{"compound": "LiCN4H2O", "space_group": "P-1", "method": "r2SCAN+D3(BJ)", "volume [Å³/atom]": 9.8}